α-quartz SiO2 in P3221, B on Si's site next to Ge on Si's site, charge +1, spin 1, about C1 symmetry, nucleus: O with 1 B at 1.43 Å and 1 Ge at 1.79 Å, 2.49 Å from the atom with the most spin by DFT-HSE06 (remark: HSE06, which gave the structure, may spread the hole too far) → isotropic ¹⁷O hyperfine coupling a -29.5 MHz, axial ¹⁷O hyperfine coupling b (A∥ = a + 2b) -33.9 MHz, quadrupole coupling eQVzz/h of ¹⁷O 7.08 MHz, field-gradient asymmetry η 0.77, net spin on the atom (in its Voronoi cell) 0.432 electrons, net s spin on the atom (in its PAW sphere) 0.011 electrons
low-density amorphous structure of InGaZnO4 at 5.53 grams per cubic centimetre, O vacancy (charge +1; the missing O was bonded to 2 In and 1 Zn; nearest metals In at 2.1 Å, In at 2.1 Å, Zn at 2.7 Å, Zn at 3.6 Å and Zn at 3.7 Å) by DFT-r2SCAN (remark: not checked against measurements; a learned potential made the glass; it may ionize in a larger cell; this form is never the stable one in HSE06) → standard deviation of the whole ESR pattern from In, Ga and H hyperfine splittings 301.3 mT, standard deviation of the whole ESR pattern from In, Ga and H hyperfine splittings (without the nucleus that adds most) 160.0 mT, participation ratio of the spin (as a share of a cell of about 170 atoms) 0.066